{"compound": "GaCaBa", "space_group": "C2/m", "method": "r²SCAN", "reflectivity at 450 nm [%]": 48, "reflectivity at 550 nm [%]": 51, "reflectivity at 633 nm [%]": 56, "reflectivity at 650 nm [%]": 56}
{"compound": "La2LuS3", "space_group": "P-3m1", "method": "r²SCAN", "reflectivity at 450 nm [%]": 25, "reflectivity at 550 nm [%]": 41, "reflectivity at 633 nm [%]": 65, "reflectivity at 650 nm [%]": 68}
{"compound": "Cu4BaSbP2", "space_group": "P4/mmm", "method": "r²SCAN", "reflectivity at 450 nm [%]": 27, "reflectivity at 550 nm [%]": 34, "reflectivity at 633 nm [%]": 39, "reflectivity at 650 nm [%]": 40}
{"compound": "Zn2IrBa2", "space_group": "C2/m", "method": "r²SCAN", "reflectivity at 450 nm [%]": 49, "reflectivity at 550 nm [%]": 50, "reflectivity at 633 nm [%]": 47, "reflectivity at 650 nm [%]": 47}
{"compound": "Ag4Mg3", "space_group": "I4/mmm", "method": "r²SCAN", "reflectivity at 450 nm [%]": 68, "reflectivity at 550 nm [%]": 64, "reflectivity at 633 nm [%]": 87, "reflectivity at 650 nm [%]": 88}
{"compound": "CoMoY2Si2C", "space_group": "Cm", "method": "r²SCAN", "reflectivity at 450 nm [%]": 47, "reflectivity at 550 nm [%]": 47, "reflectivity at 633 nm [%]": 50, "reflectivity at 650 nm [%]": 50}
{"compound": "BaAuBi", "space_group": "P63/mmc", "method": "r²SCAN+rVV10", "reflectivity at 450 nm [%]": 42, "reflectivity at 550 nm [%]": 51, "reflectivity at 633 nm [%]": 55, "reflectivity at 650 nm [%]": 55}
{"compound": "CaYS2", "space_group": "P4/mmm", "method": "r²SCAN", "reflectivity at 450 nm [%]": 3, "reflectivity at 550 nm [%]": 17, "reflectivity at 633 nm [%]": 55, "reflectivity at 650 nm [%]": 60}
{"compound": "Sc6ZnSe3S2", "space_group": "C2/m", "method": "r²SCAN", "reflectivity at 450 nm [%]": 32, "reflectivity at 550 nm [%]": 41, "reflectivity at 633 nm [%]": 48, "reflectivity at 650 nm [%]": 49}
{"compound": "BaSrIrSi", "space_group": "R3m", "method": "r²SCAN+rVV10", "reflectivity at 450 nm [%]": 42, "reflectivity at 550 nm [%]": 48, "reflectivity at 633 nm [%]": 45, "reflectivity at 650 nm [%]": 43}
{"compound": "Cu4PdHf", "space_group": "F-43m", "method": "r²SCAN", "reflectivity at 450 nm [%]": 53, "reflectivity at 550 nm [%]": 57, "reflectivity at 633 nm [%]": 52, "reflectivity at 650 nm [%]": 47}
{"compound": "AlInZr4", "space_group": "C2/m", "method": "r²SCAN", "reflectivity at 450 nm [%]": 54, "reflectivity at 550 nm [%]": 52, "reflectivity at 633 nm [%]": 53, "reflectivity at 650 nm [%]": 53}
{"compound": "AlPt2Y2", "space_group": "C2/c", "method": "r²SCAN", "reflectivity at 450 nm [%]": 44, "reflectivity at 550 nm [%]": 53, "reflectivity at 633 nm [%]": 59, "reflectivity at 650 nm [%]": 60}
{"compound": "Ag5Mg7Ba", "space_group": "Imm2", "method": "r²SCAN", "reflectivity at 450 nm [%]": 67, "reflectivity at 550 nm [%]": 76, "reflectivity at 633 nm [%]": 83, "reflectivity at 650 nm [%]": 83}
{"compound": "GaZnEr", "space_group": "P63/mmc", "method": "r²SCAN", "reflectivity at 450 nm [%]": 38, "reflectivity at 550 nm [%]": 47, "reflectivity at 633 nm [%]": 59, "reflectivity at 650 nm [%]": 60}
{"compound": "AuPd4Se", "space_group": "C2/c", "method": "r²SCAN", "reflectivity at 450 nm [%]": 55, "reflectivity at 550 nm [%]": 59, "reflectivity at 633 nm [%]": 61, "reflectivity at 650 nm [%]": 61}
{"compound": "Tm4B3C4", "space_group": "P-1", "method": "r²SCAN", "reflectivity at 450 nm [%]": 29, "reflectivity at 550 nm [%]": 30, "reflectivity at 633 nm [%]": 31, "reflectivity at 650 nm [%]": 31}
{"compound": "ZnRu3Nb2", "space_group": "Cmmm", "method": "r²SCAN", "reflectivity at 450 nm [%]": 62, "reflectivity at 550 nm [%]": 59, "reflectivity at 633 nm [%]": 57, "reflectivity at 650 nm [%]": 57}
{"compound": "PtNiSrSi2", "space_group": "I-4m2", "method": "r²SCAN", "reflectivity at 450 nm [%]": 38, "reflectivity at 550 nm [%]": 37, "reflectivity at 633 nm [%]": 46, "reflectivity at 650 nm [%]": 50}
{"compound": "Ir2Y3Ge4", "space_group": "C2/m", "method": "r²SCAN", "reflectivity at 450 nm [%]": 45, "reflectivity at 550 nm [%]": 48, "reflectivity at 633 nm [%]": 48, "reflectivity at 650 nm [%]": 48}
{"compound": "GaPtTi2", "space_group": "P4/mmm", "method": "r²SCAN", "reflectivity at 450 nm [%]": 50, "reflectivity at 550 nm [%]": 55, "reflectivity at 633 nm [%]": 54, "reflectivity at 650 nm [%]": 54}
{"compound": "Sn2RhMg2", "space_group": "C2/m", "method": "r²SCAN", "reflectivity at 450 nm [%]": 53, "reflectivity at 550 nm [%]": 54, "reflectivity at 633 nm [%]": 53, "reflectivity at 650 nm [%]": 54}
{"compound": "Pd4AuIn", "space_group": "C2/m", "method": "r²SCAN", "reflectivity at 450 nm [%]": 51, "reflectivity at 550 nm [%]": 56, "reflectivity at 633 nm [%]": 60, "reflectivity at 650 nm [%]": 61}
{"compound": "La3AuGa3Ge2", "space_group": "P-62m", "method": "r²SCAN", "reflectivity at 450 nm [%]": 57, "reflectivity at 550 nm [%]": 60, "reflectivity at 633 nm [%]": 58, "reflectivity at 650 nm [%]": 58}
{"compound": "Ir6RuHf", "space_group": "P4/mmm", "method": "r²SCAN", "reflectivity at 450 nm [%]": 63, "reflectivity at 550 nm [%]": 66, "reflectivity at 633 nm [%]": 66, "reflectivity at 650 nm [%]": 66}
{"compound": "Pd2Pt3Al3", "space_group": "Immm", "method": "r²SCAN", "reflectivity at 450 nm [%]": 51, "reflectivity at 550 nm [%]": 59, "reflectivity at 633 nm [%]": 63, "reflectivity at 650 nm [%]": 63}
{"compound": "ScMoAl2", "space_group": "Immm", "method": "r²SCAN", "reflectivity at 450 nm [%]": 53, "reflectivity at 550 nm [%]": 55, "reflectivity at 633 nm [%]": 55, "reflectivity at 650 nm [%]": 55}
{"compound": "Nb3Te4", "space_group": "P63/m", "method": "r²SCAN+rVV10", "reflectivity at 450 nm [%]": 39, "reflectivity at 550 nm [%]": 41, "reflectivity at 633 nm [%]": 47, "reflectivity at 650 nm [%]": 48}
{"compound": "Ag4Sc2YSi4", "space_group": "Immm", "method": "r²SCAN", "reflectivity at 450 nm [%]": 48, "reflectivity at 550 nm [%]": 52, "reflectivity at 633 nm [%]": 50, "reflectivity at 650 nm [%]": 50}
{"compound": "SnAu7Cu5", "space_group": "Imm2", "method": "r²SCAN", "reflectivity at 450 nm [%]": 62, "reflectivity at 550 nm [%]": 65, "reflectivity at 633 nm [%]": 71, "reflectivity at 650 nm [%]": 72}
{"compound": "GaAuSc2", "space_group": "P4/mmm", "method": "r²SCAN", "reflectivity at 450 nm [%]": 45, "reflectivity at 550 nm [%]": 51, "reflectivity at 633 nm [%]": 54, "reflectivity at 650 nm [%]": 55}
{"compound": "Ti5CN4", "space_group": "R-3m", "method": "r²SCAN", "reflectivity at 450 nm [%]": 25, "reflectivity at 550 nm [%]": 27, "reflectivity at 633 nm [%]": 59, "reflectivity at 650 nm [%]": 66}